Calculations on triclinic Cu2C4N2H4IBr [P1] with DD-RSH-CAM yield a calculated bandgap energy of 3.4 eV.

With DFT-HSE06, we obtain for Al3NAs2 [I-4m2] (-0.75% uniaxial strain along [110]) a calculated bandgap energy of 0.9 eV.

Calculations on trigonal ordered Cd0.5Hg0.5Se0.5Te0.5 [P3m1] with revM06 yield a calculated bandgap energy of 1.6 eV.

With DFT-HSE06, we obtain for trigonal LiYTe2 [P-3m1] a calculated bandgap energy of 1.6 eV.

With r²SCAN+D3(BJ), we obtain for Sr2ScSbO6 [Fm-3m] a calculated bandgap energy of 4.8 eV.

With HISS, we obtain for stannite-type Cu2HgGeTe4 a calculated bandgap energy of 0.8 eV.

With HISS, we obtain for A15 V3Ge [Pm-3n] (+2.4% uniaxial strain along [110], other dimensions held) a calculated bandgap energy of 0.0 eV. Experimentally, unstrained V3Ge (A15, Pm-3n) has a band gap of 0 eV (a metal, no gap).

Calculations on rhombohedral ordered GeS0.25Te0.75 [R-3m] with HISS+SOC yield a calculated bandgap energy of 0.4 eV.

Calculations on tetragonal Sc4ZrO4 [I4/m] with WC+SOC yield a calculated bandgap energy of 0.0 eV.

With BEEF-vdW, we obtain for ZrWGeSi3 [P4mm] (on the lattice of TaWGeSi3) a calculated bandgap energy of 0.0 eV.

Calculations on monoclinic ordered Cs2.5Rb0.5AuBr2 [C2] with GW (G₀W₀@HSE06) yield a calculated bandgap energy of 5.5 eV.

With rVV10, we obtain for CdI2-type vanadium(IV) telluride (-4.5% biaxial (0001) strain at constant perpendicular cell length) a calculated bandgap energy of 0.0 eV.